Calculated properties

| crystal | symmetry | functional | remark | ΔE_mix vs. C2/m Au₄Ag and C2/m Pt₄Ag [meV/atom] |
|---|---|---|---|---|
| triclinic Pt₃AuAg | #2 | DFT (PBE) | doubtful: it includes the strain energy of another functional's geometry | 32.92 |
| triclinic PtAu₃Ag | #1 | DFT (PBE) | doubtful: it includes the strain energy of another functional's geometry | 9.924 |